Simulation summary

When BaGa2As2O7 (R32) is calculated with HSE06, the calculated band gap is 5.42 eV.
When orthorhombic Mg2MoO4(001) (Pbca) is calculated with r2SCAN+U, the surface energy is 1.22 J/m2.
We ran r2SCAN+rVV10 on monoclinic ordered SnTe0.75S0.25 (P2/c) and found that its volume is 30.5 Å³/atom.
We ran HSE06, as a correction to r2SCAN+U on rhombohedral MgNi4O8(0001) (R-3m) and found that its electron affinity by HSE06 is 3.36 eV and its ionisation energy by HSE06 is 5.30 eV.
We ran r2SCAN+rVV10 with independent particles and G0W0's gap, where absorption reaches 1 per μm on K2Se2O7 (C2/c) (gap: G0W0, wavelength: 589, thickness: 500) (remark: by direct transitions alone, 0.53 eV above the indirect gap) and found that its photon energy at which absorption reaches 1 per μm is 7.55 eV.
When trigonal CeCrO6Sb (P-31c) is calculated with r2SCAN+U, the formation energy is -2.56 eV/atom.
When tetragonal CaF12Sb2 (P-4m2) is calculated with HSE06+D3, the volume is 16.3 Å³/atom.
We ran PBEsol on monoclinic AgLa3Sn3(001) (C2/m) and found that its work function is 3.69 eV.
We ran r²SCAN on a dilute Mg dopant in orthorhombic PtSi2 (Pnnm) and found that its heat of solution of Mg is 0.29 eV, its heat of solution of Mg at saturation is 1.40 eV and its change of volume by one atom of Mg is 4.1 Å³.
When the (010) surface of Ba5In2O2 (C2/m) is calculated with r2SCAN+rVV10, the work function is 2.64 eV.
When rhombohedral Cu3GaLi2 (R-3m) is calculated with r²SCAN, the net magnetic moment is 0.00 μB/atom.
We ran r²SCAN on orthorhombic CaIn4Rh (Pmma) and found that its volume is 23.0 Å³/atom.
When interstitial Si in hcp Ni (P63/mmc) is calculated with r²SCAN, the binding energy of one added Si atom is -1.88 eV, the volume that one added Si atom takes up is 18.7 Å³ and the change of the cell's net moment with one Si atom added is -2.1 μB.
We ran r²SCAN on orthorhombic Ga3Ir2La(100) (Cmcm) and found that its adsorption energy of CO by r2SCAN is -1.09 eV.
We ran r²SCAN on L12 Ni3Sn and found that its mean energy of a set of vacancies is 1.40 eV.
When CaF2-type NiSi2 is calculated with derived from r2SCAN, and from the RPA on the lowest face (on RPBE's orbitals, with r2SCAN's relaxation), the ratio of shear modulus times atomic spacing to surface energy by the RPA is 10.6.
When the (10-10) surface of Ge3N4 (P31c) is calculated with r²SCAN (remark: may be polar), the surface energy is 2.08 J/m2.
When Ti2TaC2 (C2/m) is calculated with r²SCAN, the density is 8.15 g/cm³, the energy above competing phases is 75 meV/atom, the cohesive energy is 7.31 eV/atom and the states at Fermi level is 0.38 per eV per atom.
We ran PBE0 on Y2ZrO5 (P21/c) and found that its formation energy is -3.66 eV/atom.
When the (001) surface of La5Ga (C2/m) is calculated with r²SCAN, the surface energy is 0.74 J/m2.
We ran r²SCAN on rhombohedral O11P2SrTa2(0001) (R-3m) and found that its surface energy is 0.63 J/m2.
When orthorhombic LaNO2Ti (I212121) is calculated with HSE06, the least vertical distance from the electrons' band to the next, near its edge, in HSE06, up to 5 eV is 0.10 eV.
When huntite-type Al3B4O12Sm is calculated with DD-r2SCANH (remark: 4f levels left out), the excess of the least direct gap over the band gap by DD-r2SCANH is 0.07 eV.
When rhombohedral ordered Zr0.75Ti0.25N (R-3m) (compare: mixture) is calculated with LDA, the volume in LDA is 10.96 Å³ per atom and the formation energy in LDA is -2.107 eV per atom.